Formula  Symmetry  Theory  ΔE_f [eV per atom]
BeCd3Se2Te2  Cmm2  DFT (LDA)  -0.42
Ti4Nb4SeS3  I4mm, No. 107  r2SCAN+D3(BJ)  -1.03